Calculated properties

Within transition-state theory on HSE06-D3(BJ)//r2SCAN+rVV10, bis(ethylcyclopentadienyl)ruthenium adsorbed on a full inhibitor layer of butylphosphonic acid (bound by BuPO3H2 → PC4H10O3* + H*; 2.8 per nm²) on wz-CoO(0001) with 5.7 bridging OH nm⁻², as a model of the native oxide on cobalt (A = 1.40 nm² per cell) (remark: not checked against measurements; with estimated vibrations) is found to have an Arrhenius parameter Ea of molecular desorption at 250 °C of 0.85 eV, a log10 k_des (k_des in s⁻¹) for desorption of the intact molecule at 150 °C of 8.0, a log10 k_des (k_des in s⁻¹) for desorption of the intact molecule at 250 °C of 10.0 and a log10 k_des (k_des in s⁻¹) for desorption of the intact molecule at 350 °C of 11.3.